Calculations on the reaction OH* + EtSH → SEt* + H2O (surface group's replacement) on hydroxylated anatase TiO2(001), with 4.7 terminal OH per nm² (1.28 nm² cell) with r2SCAN+rVV10 yield a Ti–S distance for the bond formed in the reaction, in the product of 2.33 Å.